DFT results

Calculations on MnFeF₆ (space group P4̄2₁m) with r2SCAN+U yield a maximum magnetic moment on an individual atom of 4.06 μB, a saturation magnetisation μ_0M_s of 0.00 T and an E(lowest non-FM order) − E(FM) of -48 meV per magnetic atom.

Calculations on CrO(OH) (chromium oxide hydroxide) (space group Cmc2₁) with r2SCAN+U+rVV10 yield a maximum magnetic moment on an individual atom of 2.46 μB, a saturation magnetisation μ_0M_s of 0.00 T and an E(lowest non-FM order) − E(FM) of -1 meV per magnetic atom.